Computed values

| crystal | symmetry | case | method | remark | result |
|---|---|---|---|---|---|
| triclinic Sr7NiRh8Te8O48 | P1 | - | HSE | the magnetic order is undecided | net spin moment 0.14 μ_B/atom |
| orthorhombic HgCd2SeS2 | Cmc2_1 | - | r2SCAN+rVV10 | - | ΔH_f -0.58 eV atom⁻¹ |
| Ca2Rh2As | Fdd2 | - | r2SCAN+rVV10 | - | volume 20.4 Å3/atom |
| orthorhombic BaCu2S2 | Pnma | (001) surface | r2SCAN+rVV10 | perhaps lowered by a distortion | surface energy γ 0.85 J m-2 |
| ZnSc2O4 | Fd-3m | - | r²SCAN | - | volume 11.9 Å3/atom |
| rhombohedral PbBiNi2O6 | R3 | - | r²SCAN | - | theoretical VBM–CBM gap 0.00 eV |
| cubic Ta3Al2C | P4_132 | - | r²SCAN | - | bulk modulus B 219 GPa |
| tetragonal CdAsP | P4_32_12 | - | r²SCAN | - | bulk modulus B 55 GPa |
| triclinic Sc11Nb3O24 | P1 | tin-for-scandium substitution (Sn_Sc) | the study of a defect (r2SCAN, against HSE06's band edges, with one trapped carrier's self-interaction removed) | - | E_f(defect) at E_F = (E_V + E_C)/2 for the most favorable chemical potentials -0.38 eV |
| tetragonal SrPtSi3 | I4mm | - | r2SCAN, quasi-harmonic to first order | - | α_c (300 K, r²SCAN) 8.2 ppm/K |
| gamma-Ni31Si12 | - | oxygen interstitial defect (O_i) | r²SCAN | - | single-atom oxygen binding energy in the host 0.17 eV; ΔV on adding one O atom 9.9 Å3; change in total cell magnetisation on addition of one oxygen atom 0.00 μB |
| rhombohedral Li2Cu3Si | R-3m | - | r²SCAN | - | net spin moment 0.00 μ_B/atom |
| orthorhombic LaY2Te4 | Cmcm | (130) surface | r2SCAN+rVV10 | - | surface energy γ 0.59 J m-2 |
| cubic AlSb | F-43m | (100) surface | r²SCAN | - | surface energy γ 0.88 J m-2 |
| tetragonal PtGaO4 | I4_1md | neutral oxygen vacancy defect (Vac_O) | r²SCAN | - | change in total supercell magnetisation on introducing a vacancy -1.78 μB |
| SrCa26(O2)27 | I4/mmm | - | r²SCAN | - | ΔH_f -2.08 eV atom⁻¹ |